Computed values

We ran r²SCAN on the C$_\text{Si}$–Mg$_\text{Si}$ complex in beta-Si$_3$N$_4$ (charge -2) and found that its Bader charge of N (one atom 2.8 Å from the defect's centre, the lower in value of 2 sorts there) is -2.28 e, its Bader charge of N (one atom 2.8 Å from the defect's centre, the higher in value of 2 sorts there) is -1.87 e, its Bader charge of N (one atom 3.3 Å from the defect's centre) is -2.28 e, its Bader charge of N (one atom 3.5 Å from the defect's centre) is -2.32 e, its Bader charge of Si (mean over 2 atoms 3.5 Å from the defect's centre) is 3.07 e and its Bader charge of Si (mean over 3 atoms 3.7 Å from the defect's centre) is 3.08 e.